MoP2 (C2/m) by r2SCAN meta-GGA → mean distance from the Mo site to its 11 nearest neighbours 2.680 Å